DD-PBE0 on HSE06 geometries run on monoclinic HfO2, C_O-Ti_Hf complex, charge +1, spin 1/2, on the O site with 3 Hf at a mean 2.08 Å, about C1 symmetry, nucleus: Hf with 6 O at 2.03 to 2.24 Å and 1 C at 2.68 Å, 2.68 Å from the atom with the most spin (remark: hardly checked against measurements for such a metal; this charge is never the stable one; the isotropic part lacks core polarization) finished: A_iso(¹⁷⁷Hf) = 10.6 MHz, ¹⁷⁷Hf dipolar HFC A_dip (A∥ = A_iso + 2A_dip) = 1.73 MHz